DFT results

Formula & Symmetry & System & Theory & Remark & Result \\
\hline
Ca0.375Sr0.625V4O9 & P4/n & random alloy & r2SCAN+U & - & mixing energy 1.9 meV/atom; interaction parameter 0.112 eV per shared site; net spin moment 0.00 μB/atom; density 3.85 g/cm³; volume above Vegard's law -0.5 % \\
Pt$_{2.25}$Sc$_{0.75}$In & Pm$\bar{3}$m, cubic & configurationally random alloy & r²SCAN & The cell didn't keep the structure that is given, since its atoms moved up to 1.0 Å from their sites and it was strained by 8%, so its values are those of a distorted form & mixing energy -314.2 meV/atom; interaction parameter -2.235 eV per shared site; net spin moment 0.00 μB/atom; density 13.95 g/cm³; volume above Vegard's law -0.4 % \\
Zn0.5Mg1.5PN3 & Cmc21 & random alloy & r²SCAN & - & mixing energy 0.6 meV/atom; interaction parameter 0.010 eV per shared site; density 3.68 g/cm³; volume above Vegard's law 0.0 % \\
Pd$_{0.254}$Au$_{0.746}$ & Fm$\bar{3}$m, cubic & configurationally random alloy & r²SCAN & - & mixing energy -75.1 meV/atom; interaction parameter -0.397 eV per shared site; net spin moment 0.00 μB/atom; density 17.18 g/cm³; volume above Vegard's law -0.2 % \\
Zn$_{0.625}$Mg$_{0.375}$V$_{2}$O$_{4}$ & I4$_{1}$/a, tetragonal & configurationally random alloy & r2SCAN+U & - & mixing energy -0.4 meV/atom; interaction parameter -0.011 eV per shared site; net spin moment 0.00 μB/atom; density 4.81 g/cm³; volume above Vegard's law 0.0 % \\
SrHf$_{0.125}$Zr$_{0.875}$O$_{3}$ & I4/mcm, tetragonal & configurationally random alloy & r²SCAN & The cell didn't keep the structure that is given, since the atoms of one kind of site moved 0.37 Å together, so its values are those of a distorted form & mixing energy -4.8 meV/atom; interaction parameter -0.220 eV per shared site; density 5.68 g/cm³; volume above Vegard's law 0.0 % \\
Bi1.792Sb0.208S3 & Pnma & random alloy & r2SCAN+rVV10 & - & mixing energy 0.6 meV/atom; interaction parameter 0.017 eV per shared site; density 6.57 g/cm³; volume above Vegard's law 0.1 % \\
MgSiP$_{0.5}$As$_{1.5}$ & I$\bar{4}$2d, tetragonal & configurationally random alloy & r²SCAN & - & mixing energy 3.2 meV/atom; interaction parameter 0.034 eV per shared site; density 3.29 g/cm³; volume above Vegard's law -0.1 % \\
Hf$_{2}$Ge$_{0.5}$Ga$_{0.5}$ & I4/mcm, tetragonal & configurationally random alloy & r²SCAN & - & mixing energy -10.1 meV/atom; interaction parameter -0.121 eV per shared site; density 12.22 g/cm³; volume above Vegard's law 0.0 % \\
BaIr0.5Rh0.5In2 & Cmcm & random alloy & r²SCAN & - & mixing energy 0.9 meV/atom; interaction parameter 0.014 eV per shared site; density 8.14 g/cm³; volume above Vegard's law 0.1 % \\
Zr3Ge0.5As0.5 & P42/n & random alloy & r²SCAN & - & mixing energy -3.3 meV/atom; interaction parameter -0.052 eV per shared site; density 6.89 g/cm³; volume above Vegard's law 0.0 % \\
Pb$_{0.233}$La$_{0.767}$Te & Fm$\bar{3}$m, cubic & configurationally random alloy & r2SCAN+rVV10 & The cell didn't keep the structure that is given, since its atoms moved up to 1.5 Å from their sites, so its values are those of a distorted form & mixing energy 2.4 meV/atom; interaction parameter 0.027 eV per shared site; density 6.72 g/cm³; volume above Vegard's law 3.1 % \\
Ti$_{2}$GaC$_{0.25}$N$_{0.75}$ & P6$_{3}$/mmc, hexagonal & configurationally random alloy & r²SCAN & - & mixing energy -9.9 meV/atom; interaction parameter -0.211 eV per shared site; density 5.69 g/cm³; volume above Vegard's law -0.1 % \\
V$_{1.5}$Mo$_{1.5}$Si & Pm$\bar{3}$n, cubic & configurationally random alloy & r²SCAN & - & mixing energy -69.3 meV/atom; interaction parameter -0.370 eV per shared site; net spin moment 0.00 μB/atom; density 7.55 g/cm³; volume above Vegard's law -0.1 % \\
As2Te1.889Se1.111 & C2/m & random alloy & r2SCAN+rVV10 & - & mixing energy 9.0 meV/atom; interaction parameter 0.065 eV per shared site; density 5.76 g/cm³; volume above Vegard's law 1.1 % \\
Sr$_{3}$V$_{0.5}$Ru$_{1.5}$O$_{7}$ & I4/mmm, tetragonal & configurationally random alloy & r2SCAN+U & - & mixing energy -5.1 meV/atom; interaction parameter -0.163 eV per shared site; net spin moment 0.29 μB/atom; density 5.88 g/cm³; volume above Vegard's law -0.1 % \\
Cd0.75Pb0.25S & P63mc & random alloy & r2SCAN+rVV10 & The cell didn't keep the structure that is given, since its atoms moved up to 1.5 Å from their sites, so its values are those of a distorted form & mixing energy 38.3 meV/atom; interaction parameter 0.409 eV per shared site; density 5.29 g/cm³; volume above Vegard's law -1.4 % \\
CuIn$_{0.375}$B$_{0.625}$Se$_{2}$ & I$\bar{4}$2d, tetragonal & configurationally random alloy & r²SCAN & - & mixing energy 54.0 meV/atom; interaction parameter 0.922 eV per shared site; density 5.76 g/cm³; volume above Vegard's law 0.0 % \\
Cu2ZnGeS3Se & I-42m & random solid solution & r²SCAN & - & mixing energy 5.8 meV/atom; interaction parameter 0.061 eV per shared site; density 4.74 g/cm³; volume above Vegard's law -0.1 % \\
Pb0.486Sn0.514Te & Fm-3m & random alloy & r2SCAN+rVV10 & - & mixing energy 4.2 meV/atom; interaction parameter 0.034 eV per shared site; density 7.28 g/cm³; volume above Vegard's law 0.4 % \\
Ti1.5Cr0.5GeC & P63/mmc & random alloy & r²SCAN & - & mixing energy 19.5 meV/atom; interaction parameter 0.208 eV per shared site; density 5.87 g/cm³; volume above Vegard's law -0.4 % \\
Nb$_{3}$TeS$_{3}$ & P6$_{3}$/m, hexagonal & configurationally random alloy & r2SCAN+rVV10 & - & mixing energy 47.9 meV/atom; interaction parameter 0.447 eV per shared site; density 5.69 g/cm³; volume above Vegard's law 0.6 % \\
V$_{3}$Si$_{0.5}$Sb$_{0.5}$ & Pm$\bar{3}$n, cubic & configurationally random alloy & r²SCAN & - & mixing energy 11.2 meV/atom; interaction parameter 0.178 eV per shared site; net spin moment 0.00 μB/atom; density 6.85 g/cm³; volume above Vegard's law 0.4 % \\
Sc0.75La0.25Pd3 & Pm-3m & random alloy & r²SCAN & - & mixing energy 7.4 meV/atom; interaction parameter 0.159 eV per shared site; density 9.81 g/cm³; volume above Vegard's law 0.2 % \\